First-principles data

According to DFT-PBEsol, HfO₂:La (Pca2₁, La on 12.5% of cation sites, 3.12% of O sites vacant for charge balance), dopants filling adjacent (010) cation planes in turn (fully relaxed Hf₂₈La₄O₆₂ supercell) (remark: not checked against measurements) has a K_VRH of 193 GPa and a shear modulus (Voigt–Reuss–Hill average) of 90 GPa.